Calculated properties

[r2SCAN+rVV10//rev-vdW-DF2] adlayer of cod on Al/Cu-terminated η2-CuAl(001) (axes b < c < a), 1.23 nm² cell, cod: 1,5-cyclooctadiene (remark: not checked against measurements; a forced packing, past saturation): mean adsorption energy per adsorbate (negative if bound) (4.1 per nm²) = -0.34 eV
[r2SCAN+rVV10//rev-vdW-DF2] an adlayer of NO on Al-terminated D023-ZrAl3(110), 1.47 nm² cell (remark: not checked against measurements; the surface itself rearranges; at best metastable in rev-vdW-DF2; lies above a mixture of thinner and denser layers in rev-vdW-DF2): mean adsorption energy per adsorbate (negative if bound) (6.8 per nm²) = -2.59 eV
[optB88-vdW//rev-vdW-DF2] overlayer of CO on Al-terminated NiAl(100), supercell area of 1.0 nm² (remark: not checked against measurements; lies above a mixture of thinner and denser layers in rev-vdW-DF2): mean adsorption energy per adsorbate (negative if bound) (6.0 per nm²) = -1.34 eV, mean adsorption energy per adsorbate (negative if bound) (8.0 per nm²) = -1.13 eV
[optB88-vdW//rev-vdW-DF2] an adlayer of NO on Ir(100), 1.19 nm² cell: mean adsorption energy per adsorbate (negative if bound) (11.8 per nm²) = -2.33 eV, mean adsorption energy per adsorbate (negative if bound) (13.4 per nm²) = -2.23 eV
[optB88-vdW//rev-vdW-DF2] NH3 adsorbed on Rh(100), supercell area of 1.16 nm²: mean adsorption energy per adsorbate (negative if bound) (0.9 per nm²) = -1.16 eV, mean adsorption energy per adsorbate (negative if bound) (3.4 per nm²) = -0.98 eV, mean adsorption energy per adsorbate (negative if bound) (5.2 per nm²) = -0.83 eV, mean adsorption energy per adsorbate (negative if bound) (6.9 per nm²) = -0.70 eV
[r2SCAN+rVV10//rev-vdW-DF2] CH3(ads) on RuAl(110), mixed Al–Ru termination, supercell area of 1.01 nm² (remark: not checked against measurements; the slab's lower magnetic state isn't used): mean adsorption energy per adsorbate (negative if bound) (10.9 per nm²) = -1.53 eV, mean adsorption energy per adsorbate (negative if bound) (11.8 per nm²) = -1.38 eV
[rev-vdW-DF2] CO(ads) on Ti5Si3(0001), mixed Si–Ti termination, supercell area of 1.44 nm² (remark: not checked against measurements): mean adsorption energy per adsorbate (negative if bound) (2.8 per nm²) = -2.21 eV, mean adsorption energy per adsorbate (negative if bound) (4.2 per nm²) = -1.84 eV